Computed values

1. ordered Hf₀.₅Zr₀.₅C (R-3m, #166): DFT (r2SCAN) energy of formation -1.04 eV per atom
2. BaMgNiF₆ (barium magnesium nickel fluoride) (P-31c, #163): hybrid DFT (HSE06) electronic permittivity 2.08, refractive index 1.44, birefringence 0.003, reflectance below the gap 0.033, electronic polarisability 8.54 Å³ per formula unit
3. Al₄As₄CdSe (R3m, #160): DFT (r2SCAN) refractive indices for light polarised (across c) 2.800, refractive indices for light polarised (along c) 2.850
4. CaCdGe (calcium cadmium germanide) (P-62m, #189), conduction-band electrons: r²SCAN+SOC (remark: The undoped crystal's own electrons and holes change the coefficient by 10 μV/K or more up to 10²⁰ per cm³ at 300 K, up to 10²⁰ at 600 K and up to 10²⁰ at 900 K, and the second set's often at heavier doping and lower temperature too. Those values hang on the overlap, and on giving electrons and holes the same relaxation time. r2SCAN can close a real gap. HSE06 gives these bands no gap) highest power factor over relaxation time (300 K) 34 ×10¹⁰ W/(m K² s), highest power factor over relaxation time (600 K) 70 ×10¹⁰ W/(m K² s), highest power factor over relaxation time (900 K) 92 ×10¹⁰ W/(m K² s)
5. Ba7SrTi8O24 (I4mm): DFT (r2SCAN) calculated band gap 2.24 eV
6. O₁₀PSb₅ (P2₁2₁2₁, #19): DFT (r2SCAN) largest shear thickness coupling k2 1.5 %, largest clamped film e31f 0.28 C/m², largest harvesting figure 0.34 GPa
7. HLiO₇SrTa₂ (Ama2, #40), conduction-band electrons: HSE06+SOC Seebeck coefficient at 600 K (doping 1e+18 per cm³) -537 μV/K, Seebeck coefficient at 600 K (doping 1e+19 per cm³) -338 μV/K, Seebeck coefficient at 600 K (doping 1e+20 per cm³) -143 μV/K
8. Sr3BiAs (Pmmn): r²SCAN+SOC (remark: The undoped crystal's own electrons and holes change the coefficient by 10 μV/K or more up to 10¹⁹ per cm³ at 900 K, and the second set's often at heavier doping and lower temperature too. Those values hang on the gap, and on giving electrons and holes the same relaxation time. r2SCAN usually makes a gap too narrow. HSE06 gives these bands a gap of 0.89 eV) undoped Seebeck coefficient (a, 600 K) -109 μV/K, undoped Seebeck coefficient (a, 900 K) -40 μV/K, undoped Seebeck coefficient (b, 600 K) 248 μV/K, undoped Seebeck coefficient (b, 900 K) 152 μV/K, undoped Seebeck coefficient (c, 600 K) -753 μV/K, undoped Seebeck coefficient (c, 900 K) -634 μV/K